[PBE+D3(BJ)] trigonal TaSn2S6 (space group P-3m1): average DOS within approximately ±0.4 eV of the Fermi level = 0.210 states/eV per atom